DFT results

With PBEsol on rescaled r2SCAN geometries, we obtain for a free-standing 3.06 nm thick (100) film of Al3Sc (space group Pm-3m) (15 atomic layers, both faces Al-terminated, 300 K, current along [010]) (remark: not checked against measurements) a ballistic conductance per width of 20.5 G₀/nm, a ballistic conductance per cross-sectional area of 0.520 ×10¹⁵ S/m², a ratio to the bulk's ballistic conductance per area of 0.890 and a ratio to the bulk's conductivity (at the same constant relaxation time) of 0.855.